{"formula": "TiVGa", "sg": "P4/nmm", "xc": "r2SCAN meta-GGA", "4p-projected electron count per Ga site in the occupied bands": 2.5, "Ga 4p-band center vs. EF (occupied states) [eV]": -2.95}
{"formula": "SrCaAu", "sg": "I4mm", "xc": "r2SCAN meta-GGA", "5d-projected electron count per Au site in the occupied bands": 9.9, "Au 5d-band center vs. EF (occupied states) [eV]": -4.67}
{"formula": "C₁₀H₁₂Br₁₀S₈", "sg": "P1̄", "xc": "r2SCAN+rVV10", "2p-projected electron count per C site in the occupied bands": 3.2, "1s-projected electron count per H site in the occupied bands": 0.6, "DOS-weighted average of E − E_VBM over occupied H 1s states [eV]": -5.74, "3p-projected electron count per S site in the occupied bands": 3.8, "4p-projected electron count per Br site in the occupied bands": 5.1, "DOS-weighted average of E − E_VBM over occupied Br 4p states [eV]": -2.61}
{"formula": "ZnIn₂Ga₆", "sg": "P2/m", "xc": "r2SCAN meta-GGA", "3d-projected electron count per Zn site in the occupied bands": 9.9, "Zn 3d-band center vs. EF (occupied states) [eV]": -7.89, "5s-projected electron count per In site in the occupied bands": 1.1, "In 5s-band center vs. EF (occupied states) [eV]": -5.03, "5p-projected electron count per In site in the occupied bands": 1.7, "In 5p-band center vs. EF (occupied states) [eV]": -3.88}
{"formula": "CsK₂SbS₄", "sg": "I4̄2m", "xc": "r2SCAN+rVV10", "5p-projected electron count per Cs site in the occupied bands": 6.0, "DOS-weighted average of E − E_VBM over occupied Cs 5p states [eV]": -7.31, "3p-projected electron count per K site in the occupied bands": 6.0, "DOS-weighted average of E − E_VBM over occupied K 3p states [eV]": -12.57, "5s-projected electron count per Sb site in the occupied bands": 1.3, "DOS-weighted average of E − E_VBM over occupied Sb 5s states [eV]": -10.00}
{"formula": "CaAu₄In₂Al", "sg": "R3̄m", "xc": "r2SCAN meta-GGA", "5d-projected electron count per Au site in the occupied bands": 9.7, "Au 5d-band center vs. EF (occupied states) [eV]": -5.11, "5s-projected electron count per In site in the occupied bands": 1.4, "In 5s-band center vs. EF (occupied states) [eV]": -5.62, "5p-projected electron count per In site in the occupied bands": 2.4, "In 5p-band center vs. EF (occupied states) [eV]": -3.42}
{"formula": "AgCu2F8", "sg": "I222", "xc": "r2SCAN meta-GGA", "4d-projected electron count per Ag site in the occupied bands": 9.3, "DOS-weighted average of E − E_VBM over occupied Ag 4d states [eV]": -1.84, "3d-projected electron count per Cu site in the occupied bands": 8.8, "DOS-weighted average of E − E_VBM over occupied Cu 3d states [eV]": -2.38, "2p-projected electron count per F site in the occupied bands": 5.6, "DOS-weighted average of E − E_VBM over occupied F 2p states [eV]": -2.65}
{"formula": "VCrGaC", "sg": "P3̄m1", "xc": "r2SCAN meta-GGA", "3d-projected electron count per V site in the occupied bands": 3.9, "V 3d-band center vs. EF (occupied states) [eV]": -2.64, "3d-projected electron count per Cr site in the occupied bands": 5.0, "Cr 3d-band center vs. EF (occupied states) [eV]": -2.53, "4s-projected electron count per Ga site in the occupied bands": 1.1, "Ga 4s-band center vs. EF (occupied states) [eV]": -6.59}
{"formula": "Hf₆CoSn₂", "sg": "P6̄2m", "xc": "r2SCAN meta-GGA", "5d-projected electron count per Hf site in the occupied bands": 3.1, "Hf 5d-band center vs. EF (occupied states) [eV]": -1.78, "3d-projected electron count per Co site in the occupied bands": 7.9, "Co 3d-band center vs. EF (occupied states) [eV]": -2.12, "5s-projected electron count per Sn site in the occupied bands": 1.3, "Sn 5s-band center vs. EF (occupied states) [eV]": -8.13}
{"formula": "YbIrF₇", "sg": "P2₁", "xc": "r2SCAN meta-GGA", "5d-projected electron count per Yb site in the occupied bands": 0.9, "DOS-weighted average of E − E_VBM over occupied Yb 5d states [eV]": -5.04, "4f-projected electron count per Yb site in the occupied bands": 13.1, "DOS-weighted average of E − E_VBM over occupied Yb 4f states [eV]": -1.84, "5d-projected electron count per Ir site in the occupied bands": 6.4, "DOS-weighted average of E − E_VBM over occupied Ir 5d states [eV]": -3.36}
{"formula": "Ni₂CoSi", "sg": "P2₁/m", "xc": "r2SCAN meta-GGA", "3d-projected electron count per Ni site in the occupied bands": 8.9, "Ni 3d-band center vs. EF (occupied states) [eV]": -2.33, "3d-projected electron count per Co site in the occupied bands": 7.9, "Co 3d-band center vs. EF (occupied states) [eV]": -2.43, "3p-projected electron count per Si site in the occupied bands": 3.1, "Si 3p-band center vs. EF (occupied states) [eV]": -5.00}
{"formula": "HoMo6S8", "sg": "R-3", "xc": "r2SCAN meta-GGA", "5d-projected electron count per Ho site in the occupied bands": 1.7, "4d-projected electron count per Mo site in the occupied bands": 5.2, "Mo 4d-band center vs. EF (occupied states) [eV]": -2.65, "3p-projected electron count per S site in the occupied bands": 4.5, "S 3p-band center vs. EF (occupied states) [eV]": -3.96}
{"formula": "BaAg3Sn2", "sg": "C2/m", "xc": "r2SCAN meta-GGA", "5p-projected electron count per Sn site in the occupied bands": 3.4, "Sn 5p-band center vs. EF (occupied states) [eV]": -2.26}
{"formula": "SrHgNiF₆", "sg": "P3̄1c", "xc": "r2SCAN+U", "5d-projected electron count per Hg site in the occupied bands": 9.9, "DOS-weighted average of E − E_VBM over occupied Hg 5d states [eV]": -3.92, "3d-projected electron count per Ni site in the occupied bands": 8.1, "DOS-weighted average of E − E_VBM over occupied Ni 3d states [eV]": -1.36, "2p-projected electron count per F site in the occupied bands": 5.7, "DOS-weighted average of E − E_VBM over occupied F 2p states [eV]": -2.59}
{"formula": "MoNiPt₆", "sg": "P4/mmm", "xc": "r2SCAN meta-GGA", "4d-projected electron count per Mo site in the occupied bands": 5.1, "Mo 4d-band center vs. EF (occupied states) [eV]": -3.61, "3d-projected electron count per Ni site in the occupied bands": 8.7, "Ni 3d-band center vs. EF (occupied states) [eV]": -2.03, "5d-projected electron count per Pt site in the occupied bands": 8.9, "Pt 5d-band center vs. EF (occupied states) [eV]": -3.86}
{"formula": "Sr₂HgUS₅", "sg": "Cmc2₁", "xc": "r2SCAN+rVV10", "5d-projected electron count per Hg site in the occupied bands": 9.9, "DOS-weighted average of E − E_VBM over occupied Hg 5d states [eV]": -7.54, "6d-projected electron count per U site in the occupied bands": 2.4, "5f-projected electron count per U site in the occupied bands": 2.9, "DOS-weighted average of E − E_VBM over occupied U 5f states [eV]": -1.15, "3p-projected electron count per S site in the occupied bands": 4.9}
{"formula": "NiCoCl₄", "sg": "P2/m", "xc": "r2SCAN+U+rVV10", "3d-projected electron count per Ni site in the occupied bands": 8.3, "DOS-weighted average of E − E_VBM over occupied Ni 3d states [eV]": -3.06, "3d-projected electron count per Co site in the occupied bands": 7.2, "DOS-weighted average of E − E_VBM over occupied Co 3d states [eV]": -2.86, "3p-projected electron count per Cl site in the occupied bands": 5.6, "DOS-weighted average of E − E_VBM over occupied Cl 3p states [eV]": -2.25}
{"formula": "KTlMoCl₆", "sg": "P3̄1c", "xc": "r2SCAN+U+rVV10", "3p-projected electron count per Cl site in the occupied bands": 5.4, "DOS-weighted average of E − E_VBM over occupied Cl 3p states [eV]": -2.13}
{"formula": "Ba₃CaTiWO₉", "sg": "P6₃mc", "xc": "r2SCAN meta-GGA", "2p-projected electron count per O site in the occupied bands": 5.1, "DOS-weighted average of E − E_VBM over occupied O 2p states [eV]": -1.90}
{"formula": "C11H14N4O7", "sg": "P-1", "xc": "r2SCAN+rVV10", "2p-projected electron count per N site in the occupied bands": 2.3, "DOS-weighted average of E − E_VBM over occupied N 2p states [eV]": -7.64}
{"formula": "Rb₃Ce₂PuS₆", "sg": "C2/m", "xc": "r2SCAN+rVV10", "5f-projected electron count per Pu site in the occupied bands": 5.3, "DOS-weighted average of E − E_VBM over occupied Pu 5f states [eV]": -1.16, "3p-projected electron count per S site in the occupied bands": 4.8, "DOS-weighted average of E − E_VBM over occupied S 3p states [eV]": -3.11}
{"formula": "La₃Zn₃Ga₂", "sg": "Cmcm", "xc": "r2SCAN meta-GGA", "5d-projected electron count per La site in the occupied bands": 2.4, "La 5d-band center vs. EF (occupied states) [eV]": -1.78, "4f-projected electron count per La site in the occupied bands": 0.2, "La 4f-band center vs. EF (occupied states) [eV]": -1.14, "3d-projected electron count per Zn site in the occupied bands": 9.9, "Zn 3d-band center vs. EF (occupied states) [eV]": -7.21}
{"formula": "PbSnF₆", "sg": "R3̄", "xc": "r2SCAN meta-GGA", "5p-projected electron count per Sn site in the occupied bands": 0.7, "DOS-weighted average of E − E_VBM over occupied Sn 5p states [eV]": -3.83, "2p-projected electron count per F site in the occupied bands": 5.6, "DOS-weighted average of E − E_VBM over occupied F 2p states [eV]": -2.42}
{"formula": "Rh2NbSn", "sg": "I4/mmm", "xc": "r2SCAN meta-GGA", "4d-projected electron count per Rh site in the occupied bands": 8.4, "Rh 4d-band center vs. EF (occupied states) [eV]": -3.17, "4d-projected electron count per Nb site in the occupied bands": 4.1, "Nb 4d-band center vs. EF (occupied states) [eV]": -3.23, "5s-projected electron count per Sn site in the occupied bands": 1.2, "Sn 5s-band center vs. EF (occupied states) [eV]": -9.11}
{"formula": "Mn₄ZnAlC₂", "sg": "P6̄m2", "xc": "r2SCAN meta-GGA", "3d-projected electron count per Mn site in the occupied bands": 5.6, "Mn 3d-band center vs. EF (occupied states) [eV]": -2.89, "3d-projected electron count per Zn site in the occupied bands": 10, "Zn 3d-band center vs. EF (occupied states) [eV]": -7.23, "3p-projected electron count per Al site in the occupied bands": 2.4, "Al 3p-band center vs. EF (occupied states) [eV]": -3.85}
{"formula": "Rh₂Zn₂Ga", "sg": "P4/mbm", "xc": "r2SCAN meta-GGA", "4d-projected electron count per Rh site in the occupied bands": 8.7, "Rh 4d-band center vs. EF (occupied states) [eV]": -2.73, "3d-projected electron count per Zn site in the occupied bands": 10, "Zn 3d-band center vs. EF (occupied states) [eV]": -7.30, "4s-projected electron count per Ga site in the occupied bands": 1.3, "Ga 4s-band center vs. EF (occupied states) [eV]": -7.13}
{"formula": "Y₅Pd₂Ga₄", "sg": "Pbam", "xc": "r2SCAN meta-GGA", "4p-projected electron count per Ga site in the occupied bands": 2.3, "Ga 4p-band center vs. EF (occupied states) [eV]": -1.99}
{"formula": "CsBe₂VCl₈", "sg": "R3̄", "xc": "r2SCAN+U+rVV10", "5p-projected electron count per Cs site in the occupied bands": 6.0, "DOS-weighted average of E − E_VBM over occupied Cs 5p states [eV]": -5.88, "3d-projected electron count per V site in the occupied bands": 3.4, "DOS-weighted average of E − E_VBM over occupied V 3d states [eV]": -1.89, "3p-projected electron count per Cl site in the occupied bands": 5.4, "DOS-weighted average of E − E_VBM over occupied Cl 3p states [eV]": -2.13}
{"formula": "C12H11N5O2S", "sg": "Pc", "xc": "r2SCAN+rVV10", "2p-projected electron count per N site in the occupied bands": 3.2, "DOS-weighted average of E − E_VBM over occupied N 2p states [eV]": -5.97, "3p-projected electron count per S site in the occupied bands": 4.4, "DOS-weighted average of E − E_VBM over occupied S 3p states [eV]": -1.35}
{"formula": "ordered Ba₃Sr₀.₂₅Ca₀.₇₅Ru₂O₉", "sg": "P3̄m1", "xc": "r2SCAN meta-GGA", "5p-projected electron count per Ba site in the occupied bands": 5.9, "DOS-weighted average of E − E_VBM over occupied Ba 5p states [eV]": -11.59, "4d-projected electron count per Ru site in the occupied bands": 5.6, "DOS-weighted average of E − E_VBM over occupied Ru 4d states [eV]": -4.25, "2p-projected electron count per O site in the occupied bands": 5.1, "DOS-weighted average of E − E_VBM over occupied O 2p states [eV]": -2.72}
{"formula": "GaNbO₄", "sg": "I4̄", "xc": "r2SCAN+rVV10", "2p-projected electron count per O site in the occupied bands": 4.9, "DOS-weighted average of E − E_VBM over occupied O 2p states [eV]": -1.47}
{"formula": "Cr2Pt8P", "sg": "P4/mmm", "xc": "r2SCAN meta-GGA", "3d-projected electron count per Cr site in the occupied bands": 4.8, "Cr 3d-band center vs. EF (occupied states) [eV]": -2.09, "5d-projected electron count per Pt site in the occupied bands": 8.9, "Pt 5d-band center vs. EF (occupied states) [eV]": -3.66, "3p-projected electron count per P site in the occupied bands": 3.5, "P 3p-band center vs. EF (occupied states) [eV]": -6.41}